isolated Ti atom on a suspended pristine 1T-HfS2 monolayer, at its adsorption site; r2SCAN+rVV10 (remark: this method missed its lab check); perpendicular distance from the mid-plane of the sheet 2.33 angstrom
one Ne atom on free-standing graphene with a divacancy, transition-state structure for through-plane transport; r2SCAN+rVV10; perpendicular distance to the sheet mid-plane 0.00 angstrom; off-center distance from the middle of the defect, parallel to the surface 0.00 angstrom; Bader charge q on the Ne atom -0.06 e; minimum interatomic distance d_min between guest neon and the sheet's carbon 1.99 angstrom; hole enlargement (displacement away from the guest in the sheet plane, averaged over the nearest atoms) 0.16 angstrom; largest shift in position of a sheet atom 0.40 angstrom
lone Bi adatom on a suspended h-BN sheet, one layer thick, with a tetravacancy of one N and its three neighbours, its 6 edge atoms replaced by O, at its adsorption site; r2SCAN+rVV10 (remark: this method missed its lab check); perpendicular distance from the mid-plane of the sheet 2.72 angstrom
one In atom on defect-free freestanding single-layer 1H-MoTe2, at its adsorption site; r2SCAN+rVV10 (remark: this method missed its lab check); perpendicular distance from the mid-plane of the sheet 4.10 angstrom
one Ar atom on pristine 2D SiO2 (freestanding hexagonal bilayer), in its well within the opening; r2SCAN+rVV10; perpendicular distance to the sheet mid-plane 0.00 angstrom; Bader charge q on the Ar atom -0.01 e; minimum interatomic distance d_min between guest argon and the sheet's oxygen 3.09 angstrom; minimum interatomic distance d_min between guest argon and the sheet's silicon 3.45 angstrom; hole enlargement (displacement away from the guest in the sheet plane, averaged over the nearest atoms) 0.01 angstrom; largest shift in position of a sheet atom 0.06 angstrom
one Ne atom on defective freestanding ML h-BN (single V_B), noncovalently adsorbed; r2SCAN+rVV10; perpendicular distance to the sheet mid-plane 2.73 angstrom; off-center distance from the middle of the defect, parallel to the surface 0.86 angstrom; Bader charge q on the Ne atom -0.01 e; minimum interatomic distance d_min between guest neon and the sheet's nitrogen 3.17 angstrom; minimum interatomic distance d_min between guest neon and the sheet's boron 3.32 angstrom; largest shift in position of a sheet atom 0.06 angstrom
one Rh atom on a free-standing octahedral (1T) PtS2 monolayer missing one S atom from the upper face and a nearest S atom from the lower face, at its adsorption site; r2SCAN+rVV10 (remark: this method missed its lab check); perpendicular distance from the mid-plane of the sheet 1.48 angstrom
Ir single atom on free-standing 1L h-BN with a four-atom vacancy cluster (one N plus three neighbours) terminated by 6 H, one per rim atom, activated state for permeation through the membrane; r2SCAN+rVV10; perpendicular distance from the mid-plane of the sheet 0.33 angstrom; Ir Bader charge -0.11 e; site-projected moment of Ir (Hirshfeld scheme) 0.77 μB; total spin magnetic moment 1 μB; shortest Ir-N distance 2.04 angstrom; shortest Ir-B distance 2.22 angstrom
one Ca atom on free-standing pristine monolayer h-BN, where it lands; r2SCAN+rVV10 (remark: this method missed its lab check); perpendicular distance from the mid-plane of the sheet 3.52 angstrom
single Ir atom on suspended graphene with a one-ring pore (six C atoms removed) and O substituted at its 6 rim sites, at the global energy minimum; r2SCAN+rVV10 (remark: a lower state that displaces an atom of the sheet isn't counted); perpendicular distance from the mid-plane of the sheet 0.03 angstrom; Ir Bader charge 0.64 e; site-projected moment of Ir (Hirshfeld scheme) 0.13 μB; total spin magnetic moment 1 μB; shortest Ir-C distance 1.88 angstrom; shortest Ir-O distance 1.93 angstrom
single Li adatom on suspended graphene with a six-atom vacancy formed by removing one hexagonal ring, at its adsorption site; r2SCAN+rVV10 (remark: this method missed its lab check); perpendicular distance from the mid-plane of the sheet 0.00 angstrom
one Fe atom on defect-free freestanding single-layer 1H-WSe2, at its adsorption site; r2SCAN+rVV10 (remark: this method missed its lab check); perpendicular distance from the mid-plane of the sheet 2.60 angstrom